Simulation summary

Within HLE17, a nanosheet of monoclinic Sb<sub>6</sub>S<sub>4</sub>Se<sub>2</sub>Te<sub>3</sub> (Cm, #8) (layer number N = 1) is found to have a reciprocal of the direction-averaged inverse hole effective mass of 0.593 mₑ. AuInTe2 (Pccm) was studied in r²SCAN+rVV10, where its reciprocal of the direction-averaged inverse hole effective mass equals 0.380 mₑ. Within SOGGA, tetragonal K<sub>2</sub>MgSnTe<sub>4</sub> (I-42m, #121) is found to have a reciprocal of the direction-averaged inverse hole effective mass of 0.560 mₑ, a modulus of rigidity (Hill average) of 12.33 GPa, a polycrystalline Young's modulus (Hill) of 30.65 GPa, a C11 of 33.92 GPa and a C12 of 11.83 GPa. monoclinic Sn<sub>2</sub>PtS<sub>4</sub>Se<sub>2</sub> (Cm, #8) was studied in r²SCAN+D3(BJ) (remark: doubtful), where its reciprocal of the direction-averaged inverse hole effective mass equals 0.687 mₑ. Within DFT (r2SCAN), monoclinic LuTaO<sub>4</sub> (C2/m, #12) (remark: doubtful) is found to have a reciprocal of the direction-averaged inverse hole effective mass of 5.752 mₑ. Al4P2BiAs (I-4) was studied in DFT (r2SCAN), where its reciprocal of the direction-averaged inverse hole effective mass equals 0.275 mₑ, its modulus of rigidity (Hill average) equals 42.78 GPa, its polycrystalline Young's modulus (Hill) equals 107.4 GPa, its ΔH<sub>mix</sub> relative to Al<sub>2</sub>PBi (I-42d) and Al<sub>2</sub>PAs (I-42d) equals 24.86 meV per atom, its Poisson's ratio from the Hill-averaged bulk and shear moduli equals 0.256 and its polycrystalline P-wave velocity equals 5.700 km s⁻¹. Within PBEsol+D3(BJ), monoclinic CdHgZn<sub>2</sub>Se<sub>4</sub> (Pm, #6) is found to have a reciprocal of the direction-averaged inverse hole effective mass of 0.142 mₑ. Within DFT (r2SCAN), triclinic Pt<sub>4</sub>Sn<sub>3</sub>GeSe<sub>4</sub> (P1, #1) is found to have a reciprocal of the direction-averaged inverse hole effective mass of 0.318 mₑ and a ΔH<sub>mix</sub> relative to PtSnSe (Pca21) and PtGeSe (Pca21) of 15.76 meV per atom. Within DFT (LDA), CaZnAs (C2/m) is found to have a reciprocal of the direction-averaged inverse hole effective mass of 0.809 mₑ. Pb2Sb2O4ICl (Amm2) was studied in MS0, where its reciprocal of the direction-averaged inverse hole effective mass equals 2.220 mₑ and its ΔH<sub>mix</sub> relative to PbSbO<sub>2</sub>I (Cmcm) and PbSbO<sub>2</sub>Cl (Cmcm) equals 12.91 meV per atom. orthorhombic ordered CdTe<sub>0.5</sub>Se<sub>0.5</sub> (Pmc2<sub>1</sub>, #26) was studied in hybrid DFT (HSE06), where its reciprocal of the direction-averaged inverse hole effective mass equals 0.287 mₑ. Within DFT (PBEsol), cubic Zn<sub>6</sub>SnO<sub>8</sub> (Fm-3m, #225) is found to have a reciprocal of the direction-averaged inverse hole effective mass of 0.813 mₑ, a modulus of rigidity (Hill average) of 59.48 GPa, a polycrystalline Young's modulus (Hill) of 157.9 GPa, a C11 of 208.5 GPa, a C12 of 124.4 GPa and a C44 of 75.03 GPa. Within DFT (PBEsol), La5NO2Se2S2 (C2/m) is found to have a reciprocal of the direction-averaged inverse hole effective mass of 2.070 mₑ and a ΔH<sub>mix</sub> relative to La<sub>5</sub>NO<sub>2</sub>S<sub>4</sub> (C2/m) and La<sub>5</sub>NO<sub>2</sub>Se<sub>4</sub> (C2/m) of -3.747 meV per atom. Within optB88-vdW, orthorhombic CdMg<sub>2</sub>HgS<sub>3</sub>Se (Amm2, #38) is found to have a reciprocal of the direction-averaged inverse hole effective mass of 0.414 mₑ. monoclinic MgGa<sub>2</sub>Se<sub>3</sub>Te (C2, #5) was studied in vdW-DF-cx, where its reciprocal of the direction-averaged inverse hole effective mass equals 0.446 mₑ. monoclinic InGa<sub>3</sub>AlP<sub>5</sub> (Cm, #8) was studied in r²SCAN+D4, where its reciprocal of the direction-averaged inverse hole effective mass equals 0.394 mₑ. tetragonal Cs<sub>4</sub>RhO<sub>4</sub> (I4/m, #87) was studied in DFT (PBEsol) (remark: not the ground state; doubtful: the gap is so narrow that the bands may be inverted), where its reciprocal of the direction-averaged inverse hole effective mass equals 3.690 mₑ. BaCa3Pd2O6 (C2) was studied in vdW-DF-cx, where its reciprocal of the direction-averaged inverse hole effective mass equals 1.881 mₑ. Within HLE16, orthorhombic MgN<sub>6</sub> (Fddd, #70) (remark: doubtful) is found to have a reciprocal of the direction-averaged inverse hole effective mass of 4.876 mₑ. Within OFR2, AuN2Se (P-1) is found to have a reciprocal of the direction-averaged inverse hole effective mass of 1.881 mₑ. tetragonal CsKCuBrCl<sub>6</sub> (I-4m2, #119) was studied in DFT (PBEsol) (remark: doubtful), where its reciprocal of the direction-averaged inverse hole effective mass equals 0.499 mₑ. Within DFT (r2SCAN), tetragonal BaCaPb (P4/nmm, #129) is found to have a reciprocal of the direction-averaged inverse hole effective mass of 0.352 mₑ. tetragonal LiCuAlGaSe<sub>4</sub> (I-4, #82) was studied in SCAN+rVV10 (remark: doubtful), where its reciprocal of the direction-averaged inverse hole effective mass equals 0.575 mₑ. Al4SeS3Te2 (Cm) was studied in DFT (PBEsol) (remark: doubtful), where its reciprocal of the direction-averaged inverse hole effective mass equals 1.677 mₑ.